Calculated properties

1. Ru(Me-amd)2(CO)2 adsorbed on Ru(0001) precovered with 5.0 CH3 per nm², 1.59 nm² cell, Me-amd: N,N'-dimethylacetamidinate: rev-vdW-DF2 (remark: this method missed its lab check on clean surfaces; it binds differently on the clean surface) adsorption energy penalty vs. the clean surface (positive = weaker binding) 2.57 eV
2. NO on Cp-precovered Rh(111) (1.9 Cp/nm²), simulation cell of 1.57 nm² in the surface plane: r2SCAN+rVV10//rev-vdW-DF2 (remark: the same calculation in rev-vdW-DF2 missed its lab check on clean surfaces; the slab's lower magnetic state isn't used; the clean surface's cell may differ in width) adsorption energy penalty vs. the clean surface (positive = weaker binding) -0.11 eV
3. CH3O adsorbed on Mo(110) precovered with 1.1 PhMe per nm², 1.75 nm² cell: RPBE//rev-vdW-DF2 (remark: the same calculation in rev-vdW-DF2 missed its lab check on clean surfaces; the clean surface's cell may differ in width) adsorption energy penalty vs. the clean surface (positive = weaker binding) 0.10 eV
4. Si2H6 on CH3O-covered, Si-terminated NbSi2(10-12) (CH3O coverage 7.8 nm⁻²), simulation cell of 1.53 nm² in the surface plane: r2SCAN+rVV10//rev-vdW-DF2 (remark: the same calculation in rev-vdW-DF2 missed its lab check on clean surfaces; the surface itself rearranges; an adsorbed state may be short-lived; it may split as it lands; it binds differently on the clean surface) adsorption energy penalty vs. the clean surface (positive = weaker binding) 0.73 eV
5. Co(CO)4 on Al/Co-terminated CoAl(110) with 14.3 preadsorbed Al atoms/nm², simulation cell of 0.91 nm² in the surface plane: rev-vdW-DF2 (remark: this method missed its lab check on clean surfaces; an adsorbed state may be short-lived; it may split as it lands; the clean surface was searched harder than the layer) adsorption energy penalty vs. the clean surface (positive = weaker binding) 1.40 eV
6. AlH(CH3)2 adsorbed on Al-terminated γ-TiAl(110) precovered with 10.2 CH3 per nm², 1.37 nm² cell: r2SCAN+rVV10//rev-vdW-DF2 (remark: the same calculation in rev-vdW-DF2 missed its lab check on clean surfaces; the surface itself rearranges; an adsorbed state may be short-lived; it may split as it lands; the layer has a lower arrangement that the search missed; may include a further rebuilding of the surface; the slab's lower magnetic state isn't used; it binds differently on the clean surface) adsorption energy penalty vs. the clean surface (positive = weaker binding) 1.24 eV
7. WCl5 adsorbed on Si-terminated tetragonal WSi2(112) precovered with 5.6 I per nm², 1.24 nm² cell: rev-vdW-DF2 (remark: this method missed its lab check on clean surfaces; the surface itself rearranges; the layer rearranges into a higher form than its reference, and a lower one may exist; the layer has a lower arrangement that the search missed; may include a further rebuilding of the surface; it binds differently on the clean surface) adsorption energy penalty vs. the clean surface (positive = weaker binding) 2.36 eV
8. Si2H6 adsorbed on Si-terminated C54-TiSi2(111) precovered with 5.9 I per nm², 1.36 nm² cell: RPBE//rev-vdW-DF2 (remark: the same calculation in rev-vdW-DF2 missed its lab check on clean surfaces; an adsorbed state may be short-lived; the layer has a lower arrangement that the search missed; it binds differently on the clean surface) adsorption energy penalty vs. the clean surface (positive = weaker binding) 0.16 eV
9. adsorbed (CH3)2NNH2 on Me-amd-precovered (2.5 nm⁻²) Ir(111), 1.61 nm² cell, Me-amd: N,N'-dimethylacetamidinate: r2SCAN+rVV10//rev-vdW-DF2 (remark: the same calculation in rev-vdW-DF2 missed its lab check on clean surfaces; the clean surface's cell may differ in width) adsorption energy penalty vs. the clean surface (positive = weaker binding) 0.89 eV
10. AlH(CH3) on Al/Ir-terminated IrAl(110) with 7.8 preadsorbed CH3 per nm², simulation cell of 1.02 nm² in the surface plane: optB88-vdW//rev-vdW-DF2 (remark: the same calculation in rev-vdW-DF2 missed its lab check on clean surfaces; the surface itself rearranges; the layer rearranges into a higher form than its reference, and a lower one may exist; a bond is so stretched that an adsorbate may be little more than its pieces) adsorption energy penalty vs. the clean surface (positive = weaker binding) 1.86 eV
11. Ni(iPr-dad)2 adsorbed on Ni/Si-terminated NiSi(111) precovered with 7.8 Ni per nm², 1.54 nm² cell, iPr-dad: 1,4-diisopropyl-1,4-diazabutadiene: r2SCAN+rVV10//rev-vdW-DF2 (remark: the same calculation in rev-vdW-DF2 missed its lab check on clean surfaces; it binds differently on the clean surface) adsorption energy penalty vs. the clean surface (positive = weaker binding) -1.34 eV
12. Ni(dmap)2 adsorbed on Al/Ni-terminated NiAl(110) precovered with 4.9 C2H5 per nm², 1.64 nm² cell, dmap: 1-dimethylamino-2-propoxide: r2SCAN+rVV10//rev-vdW-DF2 (remark: the same calculation in rev-vdW-DF2 missed its lab check on clean surfaces; it binds differently on the clean surface) adsorption energy penalty vs. the clean surface (positive = weaker binding) 1.68 eV
13. RhCl(CO) adsorbate on RhSi(011) in the MnP structure type (axis setting b < a < c), Si-terminated and precovered with 3.8 Cl atoms per nm², simulation cell of 1.58 nm² in the surface plane: optB88-vdW//rev-vdW-DF2 (remark: the same calculation in rev-vdW-DF2 missed its lab check on clean surfaces; an adsorbed state may be short-lived) adsorption energy penalty vs. the clean surface (positive = weaker binding) 0.12 eV
14. SiH2Cl2 on N(CH3)2-covered, Si-terminated Mo3Si(110) (N(CH3)2 coverage 3.7 nm⁻²), simulation cell of 1.35 nm² in the surface plane: optB88-vdW//rev-vdW-DF2 (remark: the same calculation in rev-vdW-DF2 missed its lab check on clean surfaces; the layer rearranges into a higher form than its reference, and a lower one may exist; an adsorbed state may be short-lived; the search may have missed a lower arrangement of the layer) adsorption energy penalty vs. the clean surface (positive = weaker binding) 0.18 eV
15. AlCl3 adsorbed on Al/Sc-terminated Al3Sc(111) precovered with 7.7 Br per nm², 1.16 nm² cell: rev-vdW-DF2 (remark: this method missed its lab check on clean surfaces; it binds differently on the clean surface) adsorption energy penalty vs. the clean surface (positive = weaker binding) 1.18 eV
16. Si2H6 adsorbed on Si-terminated CoSi2(111) precovered with 0.7 iPr-dad per nm², 1.49 nm² cell, iPr-dad: 1,4-diisopropyl-1,4-diazabutadiene: r2SCAN+rVV10//rev-vdW-DF2 (remark: the same calculation in rev-vdW-DF2 missed its lab check on clean surfaces; the clean surface's cell may differ in width) adsorption energy penalty vs. the clean surface (positive = weaker binding) -0.11 eV